Calculated properties

Formula	Space group	System	observed	Method	Remark	Surface formation energy [J m-2]
Hf5CN4	No. 87	(110) face, 15.3 Å slab	-	PET-OMAD-S (machine-learned potential)	-	2.2
Ti2MoSi6	No. 21	(001) face, 6.5 Å slab	-	MACE-MPA-0 (machine-learned potential)	-	1.7
diaspore-type HGaO2	-	(010) face, 4.5 Å slab	-	LDA	doubtful: it includes the strain energy of another functional's geometry	1.6
WRuO4	No. 65	(100) face, 10.1 Å slab	-	PBEsol	-	1.7
TiNbO4	No. 65	(100) face, 6.6 Å slab	-	PBE	doubtful: it includes the strain energy of another functional's geometry	0.4
InP	-	(110) face, 14.5 Å slab	surface energy 0.86 J/m² (single crystal, (110) face, indentation bend fracture)	PBE+D4	doubtful: it includes the strain energy of another functional's geometry	0.8
WTiC2	P-6m2	(11-20) surface, 3.6 Å film	-	PBE	doubtful: it includes the strain energy of another functional's geometry	2.0
PbSnSTe	No. 160	(11-20) face, 8.8 Å slab	-	r²SCAN	doubtful: it includes the strain energy of another functional's geometry	0.2
MnFe	No. 123	(101) face, 7.9 Å slab	-	MEAM (force field)	-	1.7
TaMoCo2	No. 47	(110) face, 6.5 Å slab	-	SevenNet-0 (machine-learned potential)	-	1.9
cubic PdSe2	-	(110) face, 6.6 Å slab	-	PET-MAD-S 1.6 (machine-learned potential)	-	0.6
orthorhombic Ni2Ge	-	(010) face, 7.7 Å slab	-	rVV10	doubtful: it includes the strain energy of another functional's geometry	1.6
InGaPSb	R3m	(11-20) surface, 8.5 Å film	-	LDA	doubtful: it includes the strain energy of another functional's geometry	0.7
Ga2NAs	No. 160	(11-20) face, 3.6 Å slab	-	r²SCAN	doubtful: it includes the strain energy of another functional's geometry	0.2
KYC4	No. 12	(010) face, 3.9 Å slab	-	PBE	-	0.4
ordered Sb2Se0.5Te2.5	No. 12	(010) face, 6.3 Å slab	-	r²SCAN	doubtful: it includes the strain energy of another functional's geometry	0.4
HfTiNbN3	Imm2	(010) surface, 4.4 Å film	-	PET-OMat-S (machine-learned potential)	-	1.2
ordered Sr0.5Ca0.5O	No. 187	(11-20) face, 5.1 Å slab	-	rigid-ion Morse (force field)	-	1.2
FeNi2	I4/mmm	(100) surface, 3.8 Å film	-	PBE	-	2.3
MoPt2-type VPt2	Immm	(001) surface, 8.4 Å film	-	MEAM (force field)	-	2.9
Nb2Cr2CN	No. 11	(010) face, 9.1 Å slab	-	PBEsol	doubtful: a missing or small moment may come from starting with too little spin, or none	3.3
CaSb2	Cmcm	(100) surface, 11.4 Å film	-	LDA	doubtful: it includes the strain energy of another functional's geometry	0.9
anticotunnite Rb2S	-	(010) face, 5.0 Å slab	-	SCAN	doubtful: it includes the strain energy of another functional's geometry	0.2
AlSb	F-43m	(110) surface, 11.0 Å film	-	PBE	-	0.6